Simulation summary

Task: estimate the optB86b-vdW result for an antiparallel bilayer of SnS2 in AbC AcB stacking (under a vertical pressure of 1 GPa, sites lettered from the bottom, anions in capitals) (remark: not checked against measurements).
Answer: E$_v$ vs. top-surface vacuum level -6.842 eV and CBM energy referenced to the top-surface vacuum level -5.472 eV

Q: What does PBEsol + Boltzmann transport give for tetragonal YC$_2$ (remark: the same calculation in r2SCAN missed its lab check)?
A: The a-axis phonon-limited resistivity at 295 K is 15.3 micro-ohm cm, the c-axis phonon-limited resistivity at 295 K is 9.06 micro-ohm cm and the average electrical resistivity over crystal directions at 295 K, phonon scattering only is 12.5 micro-ohm cm.

Task: estimate the PBEsol ΔSCF on r²SCAN+rVV10 geometries result for a surface O atom (bonded to 3 Al, and to Si of the adsorbate; 0.1 Å below the adsorbate-free surface's top heavy atom; one of 3 alike) beside reacted SiH2 (split into Si (on O) and 2 × H (on Al)) on clean (0001) face of Al$_2$O$_3$ in the alpha phase (0.73 nm⁻² coverage) (remark: its lab check passed, but had no case like this; other products may be lower).
Answer: O 1s XPS binding energy referred to the vacuum level of the surface before adsorption and calibrated to a single measured peak 536.34 eV and O 1s binding energy shift relative to the substrate peak 0.87 eV

Task: estimate the r²SCAN+rVV10 result for a 5-atom Ta cluster on bare monoclinic HfO2(-111) (lowest flat-lying form).
Answer: min. d(Ta–Ta), intracluster 2.47 angstrom, distance to the nearest surface O atom 2.07 angstrom, net Bader charge of the cluster 1.48 e, cluster net spin magnetic moment from Hirshfeld analysis 2.8 μB and cluster–support adhesion energy, E$_{adh}$ (gas-phase cluster fixed in the adsorbed geometry as reference, positive for binding) 11.38 eV

Q: What does hybrid DFT (HSE06) give for a Si dangling bond (three Si back-bonds) near the interface of SiO$_2$ on Si$_{0.75}$Ge$_{0.25}$(001) coherently strained to Si (0.8 Å into the Si0.75Ge0.25 from interface 2, total charge 0, reaction: Si• + HCl → Si-Cl + H) (remark: one path at one site in one model; the released atom ends up bonded, not free; not checked against measurements)?
A: The ΔE‡ (forward) is 0.41 eV, the energy of the transition state relative to the final state is 1.19 eV and the ΔE$_{rxn}$ is -0.78 eV.

Task: estimate the HSE06 ΔSCF on r²SCAN geometries result for a vacancy of Be next to a vacancy of O in wurtzite BeO (space group P63mc) (charge 0, atom: Be with 3 O at 1.54 to 1.56 Å, 2.0 Å from the defect) (remark: such values missed their lab check, which had only other elements).
Answer: Be 1s binding energy shift with respect to the pristine bulk 0.94 eV

Q: What does ωB97M-V without VV10//ωB97X-D3(BJ) give for gaseous Ta(NEt)H3 (name: (ethylimido)trihydridotantalum)?
A: The dipole moment μ is 0.31 D.

Task: estimate the optB88-vdW//rev-vdW-DF2 result for AlH(CH3)2* + RuCl2(CO)3* → AlH(CH3)2Cl* + RuCl(CO)3* on RuAl(100) (Al termination) (remark: this method puts whole depositions too far uphill).
Answer: reaction energy at infinite separation of the adsorbed species -0.64 eV

Q: What does r²SCAN+rVV10//rev-vdW-DF2 give for BH(ads) on Ir(111) (surface cell area 1.03 nm²)?
A: The integral formation energy per adsorbate at 1.0 nm⁻², BH$_3$(g)/H$_2$(g) references is -2.37 eV, the integral formation energy per adsorbate at 3.9 nm⁻², BH$_3$(g)/H$_2$(g) references is -2.34 eV, the integral formation energy per adsorbate at 7.8 nm⁻², BH$_3$(g)/H$_2$(g) references is -2.32 eV, the integral formation energy per adsorbate at 9.7 nm⁻², BH$_3$(g)/H$_2$(g) references is -2.30 eV, the integral formation energy per adsorbate at 11.6 nm⁻², BH$_3$(g)/H$_2$(g) references is -2.26 eV and the integral formation energy per adsorbate at 13.6 nm⁻², BH$_3$(g)/H$_2$(g) references is -2.24 eV.

Q: What does PBEsol + defect scattering theory give for a substitutional Sc impurity (ScRu) in Ru (space group P6$_3$/mmc)?
A: The Δρ$_0$,avg/c in the dilute limit is 5.54 μΩ cm per at.%.

Q: What does r²SCAN+rVV10 give for wurtzite Al$_{0.67}$Sc$_{0.33}$N alloyed with Mg and Hf at 2.08% and 2.08% of the cation sites, respectively (σ = 0, Al$_{30}$Sc$_{16}$HfMgN$_{48}$ SQS (one configuration), homogeneous P reversal, wurtzite → h-BN-like → inverted wurtzite)?
A: The volume per cation site at the transition state is 22.27 Å3, the saddle-point c/a ratio is 1.293 and the calculated VBM–CBM gap (at the transition state) is 2.1 eV.

Task: estimate the ωB97M(2)//PBE0-D3(BJ) result for the gas-phase reaction Te(NMe2)2 → TeH(NMe2) + MeN=CH2 (remark: not checked against measurements).
Answer: reaction enthalpy change, ΔH$_{rxn}$ (298 K) 73.1 kJ/mol

Q: What does hybrid DFT (HSE06) give for substitutional C on the Zn site (CZn) in zinc selenide (ZnSe) (remark: the host's gap may be too narrow)?
A: The (+2/+1) level relative to the valence band maximum is 0.82 eV, the (+2/+1) level's depth below the conduction band minimum is 1.60 eV, the (+1/0) level relative to the valence band maximum is 1.48 eV, the (+1/0) level's depth below the conduction band minimum is 0.94 eV, the (0/-1) level relative to the valence band maximum is 1.90 eV and the (0/-1) level's depth below the conduction band minimum is 0.52 eV.

Task: estimate the DFT (r2SCAN) result for layered hexagonal phase of GaN with an ytterbium cation fraction of 8.33%, constrained to stay flat (no applied stress, one SQS realization with cell contents Ga$_{44}$Yb$_4$N$_{48}$) (remark: not checked against measurements).
Answer: total energy relative to the wurtzite structure 422.3 meV per formula unit

Q: What does optB88-vdW//r²SCAN+rVV10 give for the reaction O-H* + RuCp2 → O-Ru(C5H5)* + CpH (RuCp2 = bis(cyclopentadienyl)ruthenium) at a full inhibitor layer of butylphosphonic acid (bound by BuPO3H2 + OH* → PC4H10O3* + H2O; 3.4 per nm²), less one molecule per cell, on a-SiO$_2$ (4.1 OH/nm²) (1.45 nm² supercell) (remark: not checked against measurements; one patch of a glass that a learned potential made; the separated products may be too high; the slab has a lower form)?
A: The overall reaction energy, separated reactants to separated products is 1.64 eV.

Task: estimate the HSE06 on r²SCAN geometries result for a Zn atom (neighbours O at 1.92, 1.97 and 2.00 Å; H at 1.65 Å; nearest metal Zn at 2.78 Å; 1.65 Å from the defect) at an O vacancy holding two H (charge 0; as two H on metals; the missing O was bonded to 1 Ga and 2 Zn; nearest metals Ga at 1.8 Å, Zn at 2.0 Å, Zn at 2.8 Å, In at 2.9 Å and Ga at 3.7 Å) in low-density a-InGaZnO$_4$ (ρ = 4.75 g/cm³) (remark: such values missed their lab check; a learned potential made the glass).
Answer: ⁶⁷Zn quadrupole coupling C_Q (eQV_zz/h) 21.1 MHz and asymmetry parameter of the nuclear quadrupole interaction 0.66

Task: estimate the harmonic transition-state theory on rev-vdW-DF2 result for breakup of surface-bound Br$_2$ into 2 adsorbed Br on Al$_3$Ti(110) terminated by Al (remark: this method missed its lab check on barriers; no saddle, as the path falls straight to the products; a reactant or product has no intact minimum).
Answer: log10 of the site-normalized backward rate constant in s⁻¹ at unit coverages, 300 °C -6.7

Task: estimate the scalar-relativistic r²SCAN result for the Na–Tl pair (neutral atoms, isolated) (lowest unrestricted SCF solution located).
Answer: net number of unpaired spins at a separation of 1.3 Å 2, net number of unpaired spins at a separation of 1.4 Å 2, net number of unpaired spins at a separation of 1.5 Å 2, net number of unpaired spins at a separation of 1.6 Å 2, net number of unpaired spins at a separation of 1.8 Å 2 and net number of unpaired spins at a separation of 2 Å 2

Q: What does r²SCAN+rVV10 give for indium-doped wurtzite GaN (33.3% of cation sites) ((0001) epitaxial film, +1% biaxial strain, alloy modeled by one Ga$_{32}$In$_{16}$N$_{48}$ SQS)?
A: The calculated density is 6.431 g/cc, the effective polar phonon wavenumber perpendicular to c is 504 cm^-1 and the effective polar phonon frequency along the c axis is 484 cm^-1.

Q: What does r²SCAN+rVV10 give for the reaction AsH3(g) → AsH2* + H* (dissociative adsorption) at the two atoms of one dimer (bare Ge and bare Ge) on clean Ge(001)-2×1 with −1.5% in-plane biaxial strain (2.48 nm² surface cell)?
A: The zero-point vibrational energy (ZPVE) correction to the barrier height, measured from the adsorbed state is -0.09 eV, the ΔE$_{ZPE}$ of the TS with respect to the separated reactants is -0.03 eV, the zero-point vibrational contribution to ΔE$_{ads}$ in the pre-reaction state is 0.06 eV and the ΔZPE of reaction (separated reactants → product) is 0.04 eV.

Task: estimate the r²SCAN on r²SCAN+rVV10 geometries result for a surface N atom (bonded to 2 H and Si, and to Al of the adsorbate; donating an H bond to N; level with the adsorbate-free surface's top heavy atom; one of 2 alike) beside the adsorbed product of the step N-AlEt2* + NH3 → N-AlEt(NH2)* + C2H6 (earlier: AlEt3 monomer binds at N-H and loses Et as C2H6) on β-Si$_3$N$_4$(0001) termination carrying 6.0 NH$_2$ + 6.0 NH per nm² (0.67 nm⁻² coverage) (remark: the product may have lower forms).
Answer: ground-state Bader charge of N -1.66 e, Bader charge of N with the core hole (hole charge included) -1.47 e and spread of the N 1s initial-state shifts across like atoms (highest minus lowest) 0.21 eV

Q: What does DFT (r2SCAN) give for Ag substituting for Ni at the Σ3 (112)[1-10] symmetric tilt grain boundary in CsCl-type NiAl (4.98 solute atoms per nm²) (remark: the solute changed the boundary's structure)?
A: The min. Ag-Al interatomic distance, d$_{min}$ is 2.48 angstrom, the min. Ag-Ni interatomic distance, d$_{min}$ is 2.61 angstrom, the Bader charge of the Ag solute is -1.45 e and the GB expansion along the plane normal, referenced to the clean GB is 0.25 angstrom.

Q: What does rev-vdW-DF2 give for the reaction AlI3(g) + 1/4 [CuCl]4(g) → Cu(s) + AlClI2(g) + 1/2 I2(g) (remark: this method missed its lab check, putting depositions too far uphill)?
A: The ΔE$_{elec}$ of reaction is -0.21 eV, the Gibbs free energy change at 200 °C for gaseous reactants and products each at 1 bar is -0.33 eV, the Gibbs free energy change at 300 °C for gaseous reactants and products each at 1 bar is -0.35 eV and the Gibbs free energy change at 400 °C for gaseous reactants and products each at 1 bar is -0.38 eV.

Q: What does optB88-vdW//rev-vdW-DF2 give for the reaction MoO* → Mo* + O* on Si-terminated hexagonal MoSi2(10-11) (remark: this method puts whole depositions too far uphill)?
A: The reaction energy at infinite separation of the adsorbed species is 0.48 eV.